First-principles data

When the La-Pd-Al compound La₃Pd₂Al₄ (C2/m) is calculated with r²SCAN, the Drude plasma frequency is 2.45 eV, the rms Fermi velocity ⟨v_F²⟩^(1/2) is 3.64 ×10⁵ m/s, the ρ0λ product is 31.8 ×10⁻¹⁶ Ω m², the plasma frequency along the direction where it is lowest is 1.84 eV, the maximum Drude plasma frequency is 3.17 eV and the resistivity × MFP along the best axis is 20.3 ×10⁻¹⁶ Ω m².
When the Y-Pd-Ag compound Y₂PdAg (P4/mmm) is calculated with r²SCAN, the Drude plasma frequency is 5.77 eV, the rms Fermi velocity ⟨v_F²⟩^(1/2) is 6.31 ×10⁵ m/s, the ρ0λ product is 9.66 ×10⁻¹⁶ Ω m², the plasma frequency along the direction where it is lowest is 5.69 eV, the maximum Drude plasma frequency is 5.81 eV and the resistivity × MFP along the best axis is 9.50 ×10⁻¹⁶ Ω m².
We ran r²SCAN+rVV10 on La₁₀Ga₅Br₄ (lanthanum gallium bromide) (I4/mcm) and found that its Drude plasma frequency is 1.21 eV, its rms Fermi velocity ⟨v_F²⟩^(1/2) is 1.92 ×10⁵ m/s, its ρ0λ product is 69.4 ×10⁻¹⁶ Ω m², its plasma frequency along the direction where it is lowest is 0.94 eV, its maximum Drude plasma frequency is 1.32 eV and its resistivity × MFP along the best axis is 59.5 ×10⁻¹⁶ Ω m².
We ran r²SCAN on MgRuCuGa (F-43m) and found that its Drude plasma frequency is 5.79 eV, its rms Fermi velocity ⟨v_F²⟩^(1/2) is 6.69 ×10⁵ m/s and its ρ0λ product is 10.4 ×10⁻¹⁶ Ω m².
We ran r²SCAN+rVV10 on Ba8As5O (I-4) and found that its Drude plasma frequency is 1.24 eV, its rms Fermi velocity ⟨v_F²⟩^(1/2) is 1.62 ×10⁵ m/s, its ρ0λ product is 57.4 ×10⁻¹⁶ Ω m², its plasma frequency along the direction where it is lowest is 0.92 eV, its maximum Drude plasma frequency is 1.37 eV and its resistivity × MFP along the best axis is 48.9 ×10⁻¹⁶ Ω m².
We ran r²SCAN+rVV10 on ordered La₂AsTe₀.₅S₀.₅ (Imma) and found that its Drude plasma frequency is 3.44 eV, its rms Fermi velocity ⟨v_F²⟩^(1/2) is 5.83 ×10⁵ m/s, its ρ0λ product is 25.7 ×10⁻¹⁶ Ω m², its plasma frequency along the direction where it is lowest is 3.36 eV, its maximum Drude plasma frequency is 3.57 eV and its resistivity × MFP along the best axis is 24.4 ×10⁻¹⁶ Ω m².
We ran r²SCAN on the Sr-Cu-Zn compound Sr₃Cu₄Zn₄ (C2/m) and found that its Drude plasma frequency is 4.62 eV, its rms Fermi velocity ⟨v_F²⟩^(1/2) is 5.91 ×10⁵ m/s, its ρ0λ product is 14.6 ×10⁻¹⁶ Ω m², its plasma frequency along the direction where it is lowest is 4.10 eV, its maximum Drude plasma frequency is 4.95 eV and its resistivity × MFP along the best axis is 12.4 ×10⁻¹⁶ Ω m².
When K₃PaTi₂Te₆ (potassium protactinium titanium telluride) (C2/m) is calculated with r²SCAN+rVV10, the Drude plasma frequency is 0.22 eV, the rms Fermi velocity ⟨v_F²⟩^(1/2) is 0.69 ×10⁵ m/s, the ρ0λ product is 750 ×10⁻¹⁶ Ω m², the plasma frequency along the direction where it is lowest is 0.06 eV, the maximum Drude plasma frequency is 0.34 eV and the resistivity × MFP along the best axis is 344 ×10⁻¹⁶ Ω m².
When the Ta-Nb-Ir compound Ta₂NbIr₃ (Imma) is calculated with r²SCAN, the Drude plasma frequency is 3.84 eV, the rms Fermi velocity ⟨v_F²⟩^(1/2) is 3.68 ×10⁵ m/s, the ρ0λ product is 14.5 ×10⁻¹⁶ Ω m², the plasma frequency along the direction where it is lowest is 2.97 eV, the maximum Drude plasma frequency is 4.73 eV and the resistivity × MFP along the best axis is 9.20 ×10⁻¹⁶ Ω m².
We ran r²SCAN on La5Cu (C2/m) and found that its Drude plasma frequency is 2.52 eV, its rms Fermi velocity ⟨v_F²⟩^(1/2) is 2.60 ×10⁵ m/s, its ρ0λ product is 22.0 ×10⁻¹⁶ Ω m², its plasma frequency along the direction where it is lowest is 2.26 eV, its maximum Drude plasma frequency is 2.73 eV and its resistivity × MFP along the best axis is 18.8 ×10⁻¹⁶ Ω m².
We ran r²SCAN on ordered LaGe₀.₅Si₀.₅ (Pmc2₁) and found that its Drude plasma frequency is 2.51 eV, its rms Fermi velocity ⟨v_F²⟩^(1/2) is 2.97 ×10⁵ m/s, its ρ0λ product is 25.8 ×10⁻¹⁶ Ω m², its plasma frequency along the direction where it is lowest is 2.06 eV, its maximum Drude plasma frequency is 3.21 eV and its resistivity × MFP along the best axis is 17.7 ×10⁻¹⁶ Ω m².
We ran r²SCAN on the Pd-Pt-Al compound Pd₃Pt₄Al₂ (C2/m) and found that its Drude plasma frequency is 4.20 eV, its rms Fermi velocity ⟨v_F²⟩^(1/2) is 4.31 ×10⁵ m/s, its ρ0λ product is 13.3 ×10⁻¹⁶ Ω m², its plasma frequency along the direction where it is lowest is 3.73 eV, its maximum Drude plasma frequency is 4.87 eV and its resistivity × MFP along the best axis is 10.8 ×10⁻¹⁶ Ω m².
When the Sr-Cu-Sn compound SrCu₆Sn₂ (P4/mmm) is calculated with r²SCAN, the Drude plasma frequency is 5.29 eV, the rms Fermi velocity ⟨v_F²⟩^(1/2) is 7.93 ×10⁵ m/s, the ρ0λ product is 14.5 ×10⁻¹⁶ Ω m², the plasma frequency along the direction where it is lowest is 4.89 eV, the maximum Drude plasma frequency is 5.48 eV and the resistivity × MFP along the best axis is 13.3 ×10⁻¹⁶ Ω m².
When K3CeU3Se8 (R-3m) is calculated with r²SCAN+rVV10, the Drude plasma frequency is 0.86 eV, the rms Fermi velocity ⟨v_F²⟩^(1/2) is 1.75 ×10⁵ m/s, the ρ0λ product is 121 ×10⁻¹⁶ Ω m², the plasma frequency along the direction where it is lowest is 0.04 eV, the maximum Drude plasma frequency is 1.05 eV and the resistivity × MFP along the best axis is 80.7 ×10⁻¹⁶ Ω m².
When ZrNi₄Ge₂ (zirconium nickel germanide) (P4₂/mnm) is calculated with r²SCAN, the Drude plasma frequency is 3.03 eV, the rms Fermi velocity ⟨v_F²⟩^(1/2) is 2.52 ×10⁵ m/s, the ρ0λ product is 14.5 ×10⁻¹⁶ Ω m², the plasma frequency along the direction where it is lowest is 2.89 eV, the maximum Drude plasma frequency is 3.30 eV and the resistivity × MFP along the best axis is 12.6 ×10⁻¹⁶ Ω m².
We ran r²SCAN on CaNiGe₂ (calcium nickel germanide) (Immm) and found that its Drude plasma frequency is 3.40 eV, its rms Fermi velocity ⟨v_F²⟩^(1/2) is 4.84 ×10⁵ m/s, its ρ0λ product is 22.9 ×10⁻¹⁶ Ω m², its plasma frequency along the direction where it is lowest is 2.04 eV, its maximum Drude plasma frequency is 4.72 eV and its resistivity × MFP along the best axis is 12.3 ×10⁻¹⁶ Ω m².
When VCrFe2 (Cmm2) is calculated with r²SCAN, the Drude plasma frequency is 4.07 eV, the rms Fermi velocity ⟨v_F²⟩^(1/2) is 3.24 ×10⁵ m/s, the ρ0λ product is 11.3 ×10⁻¹⁶ Ω m², the plasma frequency along the direction where it is lowest is 1.58 eV, the maximum Drude plasma frequency is 5.05 eV and the resistivity × MFP along the best axis is 8.00 ×10⁻¹⁶ Ω m².
We ran r²SCAN on the Ba-In compound Ba₅In (P4/mmm) and found that its Drude plasma frequency is 1.63 eV, its rms Fermi velocity ⟨v_F²⟩^(1/2) is 3.82 ×10⁵ m/s, its ρ0λ product is 82.3 ×10⁻¹⁶ Ω m², its plasma frequency along the direction where it is lowest is 0.07 eV, its maximum Drude plasma frequency is 1.99 eV and its resistivity × MFP along the best axis is 55.0 ×10⁻¹⁶ Ω m².
When the Sr-Sc-Zn compound SrScZn₂ (P4/mmm) is calculated with r²SCAN, the Drude plasma frequency is 4.03 eV, the rms Fermi velocity ⟨v_F²⟩^(1/2) is 4.33 ×10⁵ m/s, the ρ0λ product is 14.3 ×10⁻¹⁶ Ω m², the plasma frequency along the direction where it is lowest is 1.71 eV, the maximum Drude plasma frequency is 4.79 eV and the resistivity × MFP along the best axis is 10.4 ×10⁻¹⁶ Ω m².
We ran r²SCAN on the Ca-La-Ni-Cu compound CaLaNiCu (Amm2) and found that its Drude plasma frequency is 3.57 eV, its rms Fermi velocity ⟨v_F²⟩^(1/2) is 3.76 ×10⁵ m/s, its ρ0λ product is 15.9 ×10⁻¹⁶ Ω m², its plasma frequency along the direction where it is lowest is 2.65 eV, its maximum Drude plasma frequency is 4.10 eV and its resistivity × MFP along the best axis is 12.7 ×10⁻¹⁶ Ω m².
We ran r²SCAN on Mn₂ScZrS₆ (manganese scandium zirconium sulfide) (R3) and found that its Drude plasma frequency is 1.73 eV, its rms Fermi velocity ⟨v_F²⟩^(1/2) is 3.29 ×10⁵ m/s, its ρ0λ product is 56.8 ×10⁻¹⁶ Ω m², its plasma frequency along the direction where it is lowest is 1.55 eV, its maximum Drude plasma frequency is 2.03 eV and its resistivity × MFP along the best axis is 42.5 ×10⁻¹⁶ Ω m².
When the Y-Pd-Ga compound YPd₄Ga₈ (I4/mmm) is calculated with r²SCAN, the Drude plasma frequency is 4.65 eV, the rms Fermi velocity ⟨v_F²⟩^(1/2) is 7.14 ×10⁵ m/s, the ρ0λ product is 17.3 ×10⁻¹⁶ Ω m², the plasma frequency along the direction where it is lowest is 4.14 eV, the maximum Drude plasma frequency is 4.89 eV and the resistivity × MFP along the best axis is 16.0 ×10⁻¹⁶ Ω m².
We ran r²SCAN on Sc3Ru2Cd (P4/mmm) and found that its Drude plasma frequency is 5.17 eV, its rms Fermi velocity ⟨v_F²⟩^(1/2) is 5.59 ×10⁵ m/s, its ρ0λ product is 10.9 ×10⁻¹⁶ Ω m², its plasma frequency along the direction where it is lowest is 5.07 eV, its maximum Drude plasma frequency is 5.36 eV and its resistivity × MFP along the best axis is 10.8 ×10⁻¹⁶ Ω m².
We ran r²SCAN on EuMgAg5 (I-4m2) and found that its Drude plasma frequency is 4.64 eV, its rms Fermi velocity ⟨v_F²⟩^(1/2) is 6.20 ×10⁵ m/s, its ρ0λ product is 15.8 ×10⁻¹⁶ Ω m², its plasma frequency along the direction where it is lowest is 4.38 eV, its maximum Drude plasma frequency is 4.76 eV and its resistivity × MFP along the best axis is 15.5 ×10⁻¹⁶ Ω m².